Compound & Symmetry & Case & Theory & Remark & Result \\
\hline
InAg5Au4(100) surface & C2/m & 14.5 Å thin film & WC & - & electronic DOS in a window of about ±0.2 eV centered on the Fermi energy 0.286 states/eV per atom \\
CuZrSi(001) surface & Pnma & 14.4 Å thin film & HSE06 & - & electronic DOS in a window of about ±0.2 eV centered on the Fermi energy 0.413 states/eV per atom \\
Co5GeSi4(110) surface & P4/m & 4.5 Å thin film & BEEF-vdW & - & electronic DOS in a window of about ±0.2 eV centered on the Fermi energy 0.933 states/eV per atom \\
iron diantimonide(010) surface & Pnnm & 9.7 Å thin film & PBEsol & - & electronic DOS in a window of about ±0.2 eV centered on the Fermi energy 0.745 states/eV per atom; spin polarization P close to the Fermi level -5.69 %; maximum local spin moment 1.780 Bohr magnetons \\
Ti3RhPt2 & P4/mmm & (110) surface, 8.0 Å film & r2SCAN+SOC & - & electronic DOS in a window of about ±0.2 eV centered on the Fermi energy 1.116 states/eV per atom \\
Pd5Rh(101) surface & P4/mmm & 10.6 Å thin film & PBEsol & doubtful & electronic DOS in a window of about ±0.2 eV centered on the Fermi energy 2.116 states/eV per atom \\
Nb2HfSb & Cmcm & - & HLE17 & - & electronic DOS in a window of about ±0.2 eV centered on the Fermi energy 0.801 states/eV per atom \\
Pt5Co(10-10) surface & P-62m & 8.2 Å thin film & HISS & - & electronic DOS in a window of about ±0.2 eV centered on the Fermi energy 0.345 states/eV per atom; spin polarization P close to the Fermi level -39.90 %; maximum local spin moment 2.629 Bohr magnetons \\
AlMg3Sr4(110) surface & P4/mmm & 11.4 Å thin film & HSE06 & doubtful & electronic DOS in a window of about ±0.2 eV centered on the Fermi energy 0.814 states/eV per atom \\
In3Cu & P21/m & - & r2SCAN+SOC & - & electronic DOS in a window of about ±0.2 eV centered on the Fermi energy 0.354 states/eV per atom \\
MnNb2Ta2(110) surface & I4/mmm & 8.9 Å thin film & r2SCAN+rVV10 & - & electronic DOS in a window of about ±0.2 eV centered on the Fermi energy 1.003 states/eV per atom \\
IrPtNi3Al5 & P4mm & - & LDA & - & electronic DOS in a window of about ±0.2 eV centered on the Fermi energy 0.337 states/eV per atom \\